crystal, symmetry, method, V/N [Å3/atom]
Ir₂Sn₃, "P6₃/mmc, hexagonal", r2SCAN, 21
Cs₄AuI₃, "P4/mmm, tetragonal", r2SCAN+rVV10, 45
Co₅Ni₂, "C2/m, monoclinic", r2SCAN, 11
K₈Sr₈Sn₈HCl₃₈F, "P1, triclinic", r2SCAN+rVV10, 26